| compound | system | method | remark | Si 2p3/2 XPS binding energy referred to the vacuum level of the surface before adsorption and calibrated to a single measured peak [eV] | Si 2p3/2 CLS relative to the substrate component [eV] |
|---|---|---|---|---|---|
| dehydrated amorphous SiO2 surface exposing strained silicon atoms and bearing 1.4 free OH groups per square nanometer | surface Si atom (bonded to 3 O, and to O of the adsorbate; 1.0 Å below the adsorbate-free surface's top heavy atom) beside adsorbed atomic O, coverage 0.69 × 10¹⁴ cm⁻² | PBEsol ΔSCF on r2SCAN+rVV10 geometries | its lab check passed, but had no case like this; one small patch, and a learned potential made the glass; the surface is metastable, as it has a lower form; a bond of the surface opens | 108.77 | 0.20 |